Simulation summary

DB_Si (Ge2O back-bond configuration) near the Si0.75Ge0.25(001)/SiO2/HfO2 interface (Si0.75Ge0.25 at the in-plane lattice constant of Si), 0.4 Å into the Si0.75Ge0.25 from interface 4, the lower (001) face of Si0.75Ge0.25 against SiO2, total charge 0, reaction: Si• + HCl → Si-Cl + H
functional: r²SCAN + transition-state theory with a kT/h prefactor
remark: one path at one site in one model; the released atom ends up bonded, not free; not checked against measurements
lg(kf/s⁻¹), ZPE-corrected, at 125 °C: 3.7
lg(kf/s⁻¹), ZPE-corrected, at 400 °C: 7.7